Simulation summary

The (11-20) surface plane of rhombohedral N4Ti2VZr [R-3m] (film thickness 4.5 Å) was studied in DFT-PBEsol, where its DOS near EF (about ±0.2 eV) equals 0.588 states/eV per atom.

Within HSE12s, a (110) film of MoMnAs (about 8 Å thick (on the ordered crystal's own axes), with Fe for the outermost Mn) is found to have a calculated band gap Eg of 0.00 eV.

Within hybrid DFT (HSE06), the (100) surface plane of tetragonal AgAl2Ti [I-4m2] (film thickness 3.9 Å) is found to have an E_vac − EF of 3.82 eV.

Within HSE12, Mg9In4 [I4/m] is found to have a DOS near EF (about ±0.4 eV) of 0.315 states/eV per atom.

Neutral v_K (12-fold site) in rhombohedral K8Na3Tl13 [R-3m] (24-atom supercell, referenced to the pure elements) was studied in hybrid DFT (HSE06) (remark: doubtful: it includes the strain energy of another functional's geometry), where its energy of formation equals 0.75 eV.

Within hybrid DFT (HSE06), hexagonal N2SiTi3 [P63/mmc] is found to have a DOS near EF (about ±0.4 eV) of 0.293 states/eV per atom.

When undoped BN (cubic, F-43m) is measured, the band gap is 6.4 eV. P_N in c-boron nitride (1 out of 27) was studied in BLYP, where its calculated largest energy gap near the Fermi level equals 4.032 eV and its calculated HOMO-LUMO gap equals 4.032 eV.

Within hybrid DFT (HSE06), the (11-20) surface plane of rhombohedral Cr4V3 [R3m] (film thickness 6.1 Å) is found to have a DOS near EF (about ±0.2 eV) of 0.782 states/eV per atom.